Computed values

corundum (Al2O3), defect pair of substitutional lanthanum on the aluminum site and substitutional yttrium on the aluminum site, charge +2, spin 1, about C1 symmetry, nucleus: O with 3 Al at 1.86 to 1.92 Å, 1 O at 2.11 Å and 1 La at 2.24 Å, 2.11 Å from the atom with the most spin by r2SCAN on HSE06 geometries (remark: in a test radical the isotropic part was over 25% off the all-electron value) => ¹⁷O isotropic hyperfine coupling constant -38.2 MHz, anisotropic part b of the ¹⁷O hyperfine interaction (A∥ = a_iso + 2b) -26.5 MHz
monoclinic HfO2 (space group P2_1/c, monoclinic), defect pair of substitutional titanium on the hafnium site and substitutional zirconium on the hafnium site, charge -2, spin 1, about C1 symmetry, nucleus: O with 3 Hf at 2.10 to 2.19 Å and 1 Ti at 2.25 Å, 2.25 Å from the atom with the most spin by hybrid DFT (HSE06) => ¹⁷O isotropic hyperfine coupling constant 1.94 MHz, anisotropic part b of the ¹⁷O hyperfine interaction (A∥ = a_iso + 2b) -0.88 MHz, Voronoi spin population of the atom 0.039 electrons, PAW-sphere s spin population of the atom -0.001 electrons, local p-channel spin population (PAW-sphere projection) 0.004 electrons
HfZrO4 (space group Pc), La on Zr's site next to La on Zr's site, polar orthorhombic phase, Hf and Zr in alternate (001) planes, charge -1, spin 1/2, about C1 symmetry, nucleus: O with 1 O at 2.06 Å, 1 Hf at 2.08 Å, 1 Zr at 2.12 Å and 1 La at 2.30 Å, with the most spin by PBEsol on HSE06 geometries (remark: this charge is never the stable one) => ¹⁷O isotropic hyperfine coupling constant -39.4 MHz, anisotropic part b of the ¹⁷O hyperfine interaction (A∥ = a_iso + 2b) -69.8 MHz, oxygen-17 quadrupole coupling constant (QCC) -6.60 MHz, Voronoi spin population of the atom 0.434 electrons
alpha-quartz SiO2 (space group P3_221, trigonal), defect pair of substitutional germanium on the silicon site and copper in an interstitial position, charge +2, spin 1/2, about C1 symmetry, nucleus: O with 2 Si at 1.63 to 1.66 Å, 2.46 Å from the atom with the most spin by hybrid DFT (HSE06) => ¹⁷O isotropic hyperfine coupling constant -10.8 MHz, anisotropic part b of the ¹⁷O hyperfine interaction (A∥ = a_iso + 2b) -2.84 MHz, oxygen-17 quadrupole coupling constant (QCC) -4.83 MHz, asymmetry parameter η 0.85, Voronoi spin population of the atom 0.013 electrons, PAW-sphere s spin population of the atom 0.001 electrons
monoclinic ZrO2 (space group P2_1/c, monoclinic), substitutional silver on the zirconium site, charge 0, spin 1/2, about C1 symmetry, nucleus: O with 2 Zr at 2.08 to 2.12 Å and 1 O at 2.36 Å, with the most spin by PBEsol on HSE06 geometries (remark: a lower, rearranged state exists) => ¹⁷O isotropic hyperfine coupling constant -24.1 MHz, anisotropic part b of the ¹⁷O hyperfine interaction (A∥ = a_iso + 2b) -93.2 MHz, oxygen-17 quadrupole coupling constant (QCC) -9.85 MHz, Voronoi spin population of the atom 0.626 electrons
rock-salt MgO, defect pair of substitutional boron on the magnesium site and substitutional titanium on the magnesium site, charge +1, spin 1, about C1 symmetry, nucleus: O with 4 Mg at 2.01 to 2.08 Å and 1 Ti at 2.08 Å, 2.08 Å from the atom with the most spin by hybrid DFT (HSE06) => ¹⁷O isotropic hyperfine coupling constant 1.63 MHz, anisotropic part b of the ¹⁷O hyperfine interaction (A∥ = a_iso + 2b) -1.75 MHz, oxygen-17 quadrupole coupling constant (QCC) 1.62 MHz, asymmetry parameter η 0.37, Voronoi spin population of the atom 0.026 electrons, local p-channel spin population (PAW-sphere projection) 0.003 electrons
tetragonal GeO2, defect pair of substitutional aluminum on the germanium site and substitutional nitrogen on the oxygen site, charge +1, spin 1/2, about C1 symmetry, nucleus: O with 1 N at 1.42 Å, 1 Al at 1.97 Å and 1 Ge at 2.03 Å, 1.42 Å from the atom with the most spin by DD-PBE0 on HSE06 geometries (remark: this charge is never the stable one) => ¹⁷O isotropic hyperfine coupling constant -9.18 MHz, anisotropic part b of the ¹⁷O hyperfine interaction (A∥ = a_iso + 2b) -14.7 MHz, oxygen-17 quadrupole coupling constant (QCC) -12.7 MHz, Voronoi spin population of the atom 0.068 electrons
tetragonal SrTiO3, substitutional vanadium on the titanium site, charge 0, spin 1/2, about C1 symmetry, nucleus: O with 1 Ti at 1.89 Å, 1 V at 1.99 Å and 2 Sr at 2.68 to 2.74 Å, 1.99 Å from the atom with the most spin, mean of 2 alike by PBEsol on HSE06 geometries (remark: some of the distortion may be the host's own) => ¹⁷O isotropic hyperfine coupling constant 3.61 MHz, anisotropic part b of the ¹⁷O hyperfine interaction (A∥ = a_iso + 2b) -1.62 MHz, oxygen-17 quadrupole coupling constant (QCC) -1.48 MHz, Voronoi spin population of the atom 0.011 electrons
rutile TiO2 (space group P4_2/mnm, tetragonal), defect pair of substitutional aluminum on the titanium site and substitutional magnesium on the titanium site, charge 0, spin 1/2, about C1 symmetry, nucleus: O with 1 Ti at 1.80 Å, 1 Al at 1.85 Å and 1 Mg at 2.04 Å, 2.5 Å from the atom with the most spin by PBEsol on HSE06 geometries (remark: a lower, rearranged state exists) => ¹⁷O isotropic hyperfine coupling constant -0.20 MHz, anisotropic part b of the ¹⁷O hyperfine interaction (A∥ = a_iso + 2b) -8.09 MHz, oxygen-17 quadrupole coupling constant (QCC) 1.49 MHz, Voronoi spin population of the atom 0.052 electrons